Computed values

With r2SCAN-D4//ωB97X-D3(BJ), we obtain for the gas-phase dissociative ionization e⁻ + Hacac → acac⁺ (rearranged) + H + 2 e⁻ (parent molecule: acetylacetone (enol), acac: the neutral radical of the acetylacetonato ligand) a thermochemical threshold energy at 0 K of 12.39 eV. Calculations on the gas-phase dissociative ionization e⁻ + Fe(dmbd)(CO)2 → Fe(CO)2 + dmbd⁺ + 2 e⁻ (dmbd: 2,3-dimethylbutadiene) with PBE0-D3(BJ)//ωB97X-D3(BJ) (remark: not checked against measurements; a ground state's spin is unsure) yield a thermochemical threshold energy at 0 K of 10.31 eV. With CCSD(T)//ωB97X-D3(BJ), we obtain for F-atom loss on electron ionization of gaseous CFClBr2 (products: CClBr2⁺ + F + 2 e⁻) a thermochemical threshold energy at 0 K of 12.33 eV. With CCSD(T)//ωB97X-D3(BJ), we obtain for the In(OH)2⁺ + OH + 2e⁻ channel in electron ionization of gas-phase In(OH)3 (remark: not checked against measurements) a thermochemical threshold energy at 0 K of 11.32 eV. With CCSD(T)//ωB97X-D3(BJ), we obtain for the gas-phase dissociative electron attachment e⁻ + nPrCHO → CH2CHO⁻ + C2H5 (parent molecule: butanal) (remark: not checked against measurements) a thermochemical threshold energy at 0 K of 1.69 eV. Calculations on the gas-phase dissociative electron attachment e⁻ + GeMeCl3 → GeCl3 + CH3⁻ with B2GP-PLYP-D3(BJ)//ωB97X-D3(BJ) (remark: not checked against measurements) yield a thermochemical threshold energy at 0 K of 3.38 eV. Calculations on the gas-phase dissociative ionization e⁻ + Ru(CO)2(CNMe) → Ru(CO)2⁺ + CNMe + 2 e⁻ (CNMe: methyl isocyanide) with B2GP-PLYP-D3(BJ)//ωB97X-D3(BJ) (remark: not checked against measurements) yield a thermochemical threshold energy at 0 K of 9.84 eV. With r2SCAN-D4//ωB97X-D3(BJ), we obtain for electron-impact ion-pair formation from gas-phase AsH2Br giving AsH2⁺ and Br⁻ (remark: not checked against measurements) a thermochemical threshold energy at 0 K of 8.96 eV. With r2SCAN-D4//ωB97X-D3(BJ), we obtain for electron-impact ion-pair formation from gas-phase CF2ClBr giving CF2Cl⁺ and Br⁻ (remark: not checked against measurements) a thermochemical threshold energy at 0 K of 7.89 eV. With r2SCAN-D4//ωB97X-D3(BJ), we obtain for the gas-phase dissociative ionization e⁻ + InMe2(acac) → InMe(acac) + CH3⁺ + 2 e⁻ (acac: acetylacetonato) (remark: not checked against measurements) a thermochemical threshold energy at 0 K of 12.68 eV. Calculations on the gas-phase dissociative ionization e⁻ + AlH2(OSiH3) → AlH2⁺ + SiH3O + 2 e⁻ with CCSD(T)//ωB97X-D3(BJ) (remark: not checked against measurements) yield a thermochemical threshold energy at 0 K of 13.02 eV. Calculations on the gas-phase dissociative ionization e⁻ + SbH2(OEt) → SbH(OEt)⁺ + H + 2 e⁻ with B2GP-PLYP-D3(BJ)//ωB97X-D3(BJ) (remark: not checked against measurements) yield a thermochemical threshold energy at 0 K of 10.18 eV. Calculations on the gas-phase dissociative ionization e⁻ + AlMe(NiPr2) → Al(NiPr2) + CH3⁺ + 2 e⁻ with ωB97M-V//ωB97X-D3(BJ) (remark: not checked against measurements) yield a thermochemical threshold energy at 0 K of 11.25 eV. Calculations on the gas-phase dissociative ionization e⁻ + SiOF2 → SiF2 + O⁺ + 2 e⁻ with PBE0-D3(BJ)//ωB97X-D3(BJ) (remark: not checked against measurements) yield a thermochemical threshold energy at 0 K of 18.94 eV. Calculations on the gas-phase dissociative electron attachment e⁻ + pyridine → C5H4N (SMILES [c]1ccncc1) + H⁻ with PBE0-D3(BJ)//ωB97X-D3(BJ) (remark: not checked against measurements) yield a thermochemical threshold energy at 0 K of 4.04 eV. Calculations on the gas-phase dissociative ionization e⁻ + Al(O2CH)2 → Al(O2CH) + O2CH⁺ (rearranged) + 2 e⁻ with r2SCAN-D4//ωB97X-D3(BJ) (remark: not checked against measurements) yield a thermochemical threshold energy at 0 K of 11.74 eV.